| Formula | Symmetry | Method | Result | measured |
|---|---|---|---|---|
| tetragonal Nb2TaO6 | P42/mnm | GGA-PBEsol | density 7.28 g/cm³; energy above competing phases 31 meV/atom; states at Fermi level 0.24 per eV per atom | - |
| trigonal Sn2TaZr2C2 | P-3m1 | r²SCAN | density 8.70 g/cm³; energy above competing phases 51 meV/atom; cohesive energy 6.50 eV/atom; states at Fermi level 0.34 per eV per atom | - |
| monoclinic CdHgK2F6 | P21/c | r²SCAN+rVV10 | density 5.12 g/cm³; energy above competing phases 8 meV/atom; cohesive energy 3.39 eV/atom | - |
| KNa11Rh6F36 | P321 | r²SCAN | density 3.44 g/cm³; energy above competing phases 20 meV/atom; cohesive energy 3.79 eV/atom | - |
| quadruple perovskite Fe4Cu3LaO12 | - | r²SCAN+U | density 6.04 g/cm³; energy above competing phases -3 meV/atom | - |
| trigonal Sn6HgPbCa20As6Se18 | P-3m1 | r²SCAN+rVV10 | density 4.64 g/cm³; energy above competing phases 10 meV/atom; cohesive energy 4.35 eV/atom; states at Fermi level 0.03 per eV per atom | - |
| orthorhombic Rh2Lu2CaGeSi2 | Cmcm | r²SCAN | density 8.01 g/cm³; energy above competing phases 38 meV/atom; cohesive energy 5.36 eV/atom; states at Fermi level 0.46 per eV per atom | - |
| monoclinic Ca5Si2N6 | C2/m | r²SCAN | density 3.06 g/cm³; energy above competing phases 18 meV/atom; cohesive energy 5.06 eV/atom | - |
| tetragonal CoGeTeO6 | P-421m | r²SCAN+U | density 6.23 g/cm³; states at Fermi level 0.058 per eV per atom | - |
| cubic Ti3MnSr4O12 | Im-3m | r²SCAN+U | density 5.26 g/cm³; energy above competing phases 3 meV/atom | - |
| trigonal Sr9O8S | P-3m1 | r²SCAN | density 4.82 g/cm³; energy above competing phases 46 meV/atom; cohesive energy 5.20 eV/atom | - |
| orthorhombic VNa3Se4 | P212121 | r²SCAN+rVV10 | density 3.66 g/cm³; energy above competing phases 10 meV/atom; cohesive energy 3.46 eV/atom | - |
| Mg3Ge3V2O12 | I212121 | r²SCAN+U | density 4.64 g/cm³; energy above competing phases 21 meV/atom | - |
| orthorhombic CdCeBa2O5 | Ima2 | r²SCAN | density 6.07 g/cm³; energy above competing phases 35 meV/atom; cohesive energy 5.37 eV/atom | - |
| orthorhombic ThTeS | Pnma | r²SCAN | density 8.14 g/cm³; energy above competing phases -86 meV/atom; cohesive energy 5.67 eV/atom | - |
| orthorhombic W5TaSi2 | Pmma | r²SCAN | density 15.74 g/cm³; energy above competing phases 86 meV/atom; cohesive energy 7.28 eV/atom; states at Fermi level 0.26 per eV per atom | - |
| orthorhombic Ni3Y5 | Cmcm | r²SCAN | density 5.47 g/cm³; energy above competing phases 29 meV/atom; cohesive energy 4.58 eV/atom; states at Fermi level 0.94 per eV per atom | - |
| orthorhombic Sn4CdTe5 | Immm | r²SCAN+rVV10 | density 6.60 g/cm³; energy above competing phases 26 meV/atom; cohesive energy 3.08 eV/atom; states at Fermi level 0.08 per eV per atom | - |
| gray antimony (Sb) | - | r²SCAN+rVV10 | density 6.59 g/cm³; cohesive energy 2.80 eV/atom; states at Fermi level 0.074 per eV per atom | density 6.69 g/cm³ (grey), cohesive energy 63 kcal/mol (sublimation enthalpy at 298 K) |
| cubic Pd12Cu4S7 | I-43m | r²SCAN | density 8.33 g/cm³; cohesive energy 4.04 eV/atom; states at Fermi level 0.289 per eV per atom | - |
| monoclinic Cr8Sr5RbP8 | Cm | r²SCAN+rVV10 | density 4.03 g/cm³; energy above competing phases 52 meV/atom; cohesive energy 3.88 eV/atom; states at Fermi level 0.37 per eV per atom | - |
| orthorhombic ReGaO5 | P212121 | r²SCAN | density 5.08 g/cm³; energy above competing phases 56 meV/atom; cohesive energy 5.28 eV/atom | - |
| Zr2OsPd2Hg2 | I4/mmm | r²SCAN | density 12.56 g/cm³; cohesive energy 4.54 eV/atom; states at Fermi level 0.50 per eV per atom | - |
| trigonal Fe2Ge | P-3m1 | r²SCAN | density 7.81 g/cm³; energy above competing phases 25 meV/atom; cohesive energy 4.45 eV/atom; states at Fermi level 0.43 per eV per atom | - |
| tetragonal GaFeNi2 | P4/mmm | r²SCAN | density 8.66 g/cm³; energy above competing phases 49 meV/atom; cohesive energy 4.40 eV/atom; states at Fermi level 0.39 per eV per atom | - |
| rhombohedral Au2Sr4KSi2Cl3 | R-3m | r²SCAN+rVV10 | density 4.83 g/cm³; cohesive energy 4.03 eV/atom; states at Fermi level 0.172 per eV per atom | - |
| cubic SnFe3 | Pm-3m | r²SCAN | density 8.49 g/cm³; energy above competing phases 96 meV/atom; cohesive energy 4.21 eV/atom; states at Fermi level 0.39 per eV per atom | - |
| orthorhombic SrLi2S2 | Pnma | r²SCAN | density 2.86 g/cm³; energy above competing phases 70 meV/atom; cohesive energy 3.99 eV/atom | - |
| T2-Al2MgC2 | P-3m1 | r²SCAN+rVV10 | density 3.01 g/cm³; energy above competing phases -43 meV/atom; cohesive energy 5.15 eV/atom | - |
| orthorhombic HfGe4O10 | Pbcn | r²SCAN | density 6.80 g/cm³; energy above competing phases 54 meV/atom; cohesive energy 5.50 eV/atom | - |
| monoclinic HfMgCu2O4 | P2/m | r²SCAN | density 6.56 g/cm³; energy above competing phases 61 meV/atom; cohesive energy 5.70 eV/atom | - |
| monoclinic Al2MgCaLi2N4 | Pc | r²SCAN | density 2.79 g/cm³; energy above competing phases 64 meV/atom; cohesive energy 4.45 eV/atom | - |